{"formula": "Sr₃SnO₄", "sg": "#160", "xc": "r2SCAN", "volume [Å³/atom]": 17.2}
{"formula": "Sr₂RhO₅", "sg": "#14", "xc": "r2SCAN", "volume [Å³/atom]": 13.4}